Calculated properties

We ran r²SCAN on CoMnRbAs2 (I-4m2) and found that its magnetisation μ0M is 0.12 T and its electron spin polarisation at εF is 18 %.
When AgIr2Y3 (P4/mmm) is calculated with r²SCAN, the small-sphere absorption in water over the 400–700 nm range is 25 μm²/μm³ and the small-sphere absorption in water over the 700–1350 nm range is 5.5 μm²/μm³.
When Mn5Si3-type pentavanadium trisilicide is calculated with r²SCAN, the 3d orbital population per V atom (occupied states) is 4.0, the EF-referenced center of mass of the occupied V 3d partial DOS is -1.96 eV, the 3p orbital population per Si atom (occupied states) is 3.1 and the EF-referenced center of mass of the occupied Si 3p partial DOS is -3.79 eV.
When Cd2CaAs2 (P-3m1) is calculated with r²SCAN, the VB1–VB2 splitting is 0.00 eV.
When Cu3NiTi8 (P4/mmm) is calculated with r²SCAN, the density of electronic states at εF is 0.54 per eV per atom.
We ran r2SCAN+rVV10 on C12H33F12N6NaO12Si2 (P-1) and found that its 2p orbital population per N atom (occupied states) is 3.8, its mean energy of the filled nitrogen 2p states measured from the valence band edge is -7.24 eV, its 1s orbital population per H atom (occupied states) is 0.5, its mean energy of the filled hydrogen 1s states measured from the valence band edge is -6.31 eV, its 2p orbital population per F atom (occupied states) is 5.7 and its mean energy of the filled fluorine 2p states measured from the valence band edge is -3.76 eV.
We ran r²SCAN on Mn5Sb4 (I4/m) and found that its electric field gradient Vzz at Sb is -6.85 ×10²¹ V/m², its antimony electric field gradient (EFG) asymmetry parameter is 0.01, its Sb quadrupolar coupling constant CQ (absolute value) is 90.0 MHz and its frequency of the uppermost Sb NQR line is 27.0 MHz.
When Ga2Te3 (gallium(III) telluride) (C2/m) is calculated with r2SCAN+rVV10, the V/N is 31.5 Å^3/atom.
We ran r2SCAN+rVV10 on ReCs2Br6 (Fm-3m) and found that its energy above the hull (EAH) is 0.0 meV atom⁻¹, its atomisation energy per atom is 3.33 eV atom⁻¹, its crystal density is 5.14 g/cm3 and its formation enthalpy with spin-orbit coupling is -1.267 eV atom⁻¹.
We ran r²SCAN on HgPd6Ti (P4/mmm) and found that its bare conduction-electron plasma energy Ep is 4.28 eV, its lowest bare plasma energy over all polarisations is 3.14 eV, its solar absorptivity of the opaque material is 37 %, its visible light transmittance of a 10 nm film is 11 %, its hyperbolic bandwidth is 0.00 eV and its average interband ε₂ between 800 and 2500 nm is 31.
We ran r2SCAN+rVV10 on Sn3AsSCl (P2_1/m) and found that its minimum Sn–S interatomic distance is 2.70 angstrom, its minimum Sn–As interatomic distance is 2.71 angstrom and its minimum Sn–Cl interatomic distance is 2.93 angstrom.
When C13H14N6O6 (P-1) is calculated with HSE06, the computed minimum direct band gap is 4.13 eV and the computed E_gap with SO coupling is 4.12 eV.
We ran r²SCAN on Au4Ti (Immm) and found that its small-sphere absorption in water over the 400–700 nm range is 11 μm²/μm³ and its small-sphere absorption in water over the 700–1350 nm range is 5.2 μm²/μm³.
We ran r²SCAN on HfCu6Zn5 (Cmmm) and found that its electric field gradient Vzz at Hf is -9.42 ×10²¹ V/m², its hafnium electric field gradient (EFG) asymmetry parameter is 0.42, its Hf quadrupolar coupling constant CQ (absolute value) is 768 MHz and its frequency of the uppermost Hf NQR line is 162 MHz.
When Bi2Mg2Sr (P-3m1) is calculated with r2SCAN+rVV10 shifted to the HSE06 gap, the computed optical absorption onset relative to Eg is 0.10 eV, the direct optical absorption onset E_onset at 10 μm⁻¹ is 2.24 eV, the direct absorption coefficient at 589 nm is 7.0 per μm and the theoretical maximum power conversion efficiency of a 0.5 μm thick solar cell from direct absorption is 29.5 %.
When Pd6BaSi4 (P-6m2) is calculated with r²SCAN, the PDOS(EF) of barium 5d orbitals per eV per atom of Ba is 0.47, the PDOS(EF) of palladium 4d orbitals per eV per atom of Pd is 0.22 and the PDOS(EF) of silicon 3p orbitals per eV per atom of Si is 0.35.
We ran r2SCAN+rVV10 on Gd6BCl12 (R-3) and found that its magnetisation μ0M is 0.98 T.
We ran r²SCAN on IrNi2Co7 (C2/m) and found that its V/N is 11.2 Å^3/atom.
When AlAu4 (I4/m) is calculated with r²SCAN, the 5d orbital population per Au atom (occupied states) is 9.7, the EF-referenced center of mass of the occupied Au 5d partial DOS is -4.82 eV, the 3p orbital population per Al atom (occupied states) is 2.5 and the EF-referenced center of mass of the occupied Al 3p partial DOS is -4.81 eV.
We ran r²SCAN on ZnPdSr (Pnma) (remark: metallic, and in good metals electrons carry most of the heat) and found that its electronic part of the thermal conductivity at 300 K derived from the electrical resistivity via the W–F law is 47 W m-1 K-1, its ratio of bulk modulus to shear modulus is 2.45, its longitudinal sound velocity is 3.75 km/s, its vt is 1.93 km/s, its average sound velocity is 2.16 km/s, its Debye temperature is 229 K and its glass limit of κ_lat is 0.54 W m-1 K-1.
We ran HSE06 on Cu6Sr4F19 (I23) and found that its magnitude of the largest Cu magnetic moment within atomic spheres is 0.70 μB.
We ran HSE06 on Y13Lu3O24 (P1) and found that its computed minimum direct band gap is 5.54 eV, its computed E_gap with SO coupling is 5.51 eV and its computed direct band gap with SOC is 5.51 eV.
We ran r²SCAN on PuCoAl (Amm2) and found that its net magnetic moment μ is 0.00 μB per atom.
We ran r2SCAN+U on FeYPoO6 (P-31c) and found that its 4d orbital population per Y atom (occupied states) is 1.0, its mean energy of the filled yttrium 4d states measured from the valence band edge is -2.85 eV, its 3d orbital population per Fe atom (occupied states) is 5.6, its mean energy of the filled iron 3d states measured from the valence band edge is -5.50 eV, its 6p orbital population per Po atom (occupied states) is 1.3 and its mean energy of the filled polonium 6p states measured from the valence band edge is -4.78 eV.
We ran r²SCAN on ZnNi5Y12 (Immm) and found that its modulus of rigidity (G) is 24.5 GPa, its E is 64.4 GPa, its Poisson coefficient is 0.31, its crystal density is 5.40 g/cm3, its hydrostatic bulk modulus is 57.3 GPa and its universal anisotropy is 0.12.
We ran r²SCAN on AgVTi (I4/mmm) and found that its L* is 82, its a* value is -2, its b* value is 0.00 and its CIELAB chroma C* is 2.
When InZnIr2 (Fm-3m) is calculated with r²SCAN, the PDOS(EF) of iridium 5d orbitals per eV per atom of Ir is 0.35, the PDOS(EF) of zinc 3d orbitals per eV per atom of Zn is 0.013, the PDOS(EF) of indium 5s orbitals per eV per atom of In is 0.022 and the PDOS(EF) of indium 5p orbitals per eV per atom of In is 0.13.
We ran r2SCAN+U on CrBiSbO6 (P4_2nm) and found that its 6s orbital population per Bi atom (occupied states) is 1.5, its mean energy of the filled bismuth 6s states measured from the valence band edge is -8.70 eV, its 6p orbital population per Bi atom (occupied states) is 1.2, its mean energy of the filled bismuth 6p states measured from the valence band edge is -5.22 eV, its 3d orbital population per Cr atom (occupied states) is 4.0 and its mean energy of the filled chromium 3d states measured from the valence band edge is -2.81 eV.
When C16H22N2O5 (P1) is calculated with r2SCAN+rVV10, the effective electron mass along a direction 9° from [010] is 2.4 m_e and the effective mass of electrons at an angle of 10° to the crystallographic a axis is 5.3 m_e.
We ran HSE06 on Rb3KBi2O5 (Cm) and found that its computed energy band gap is 4.05 eV.
We ran r2SCAN+SOC on AlBeF5 (C2/c) and found that its valence-band spin splitting is 0.00 meV, its linear-in-k valence-band spin-splitting parameter is 0.00 eV Å, its spin-splitting energy ΔE (CB) is 0.00 meV and its conduction-band spin-splitting coefficient α is 0.00 eV Å.
When Zn2AsBr (I-42d) is calculated with r2SCAN+rVV10, the electron eff. mass (ab plane) is 0.15 m_e and the me*[001] is 0.16 m_e.